Li2Mo2O7 (space group Cmc21) | r²SCAN+rVV10 | cell volume per atom 11.3 Å^3/atom
La$_4$LiKGe$_2$Te$_3$ (space group #156) | r²SCAN | D$_{calc}$ 5.04 g cm⁻³ | E$_{coh}$ per atom 4.35 eV per atom
Sr2LaVO3N2 (space group P21/c) | r²SCAN | shear modulus of elasticity 58 GPa | tensile modulus 142 GPa
In$_2$AgLiS$_4$ (space group #82) | r²SCAN | ΔE$_f$ -0.85 eV per atom
SnLa$_{31}$O$_{32}$Se$_8$S$_{16}$ (space group #25) | HSE06 | calculated band gap E$_g$ 1.37 eV
Sc$_4$N$_3$H$_3$ (space group #12) | r²SCAN | calculated band gap E$_g$ 0.42 eV
PbCa$_3$Sr$_2$S$_6$ (space group #12) | HSE06 | calculated minimum direct energy gap 3.64 eV | calculated band-gap energy (incl. SOC) 3.31 eV
TaCu$_{16}$Y$_7$O$_{32}$ (space group #5) | r²SCAN+U | ΔE$_f$ -1.94 eV per atom
MgRh3Ge2 (space group Pnma), (101) surface | r²SCAN | γ$_{surf}$ 1.51 J/m^2
V3WNi2N (space group Fd-3m), (110) surface, no spin | r²SCAN | γ$_{surf}$ 3.01 J/m^2
Sn$_3$Sb$_2$Te$_3$ (space group #31) | HSE06 (remark: without spin-orbit coupling) | calculated band gap E$_g$ 0.08 eV
BaGeAs2O6 (space group Pa-3) | r²SCAN | ΔE$_f$ -1.77 eV per atom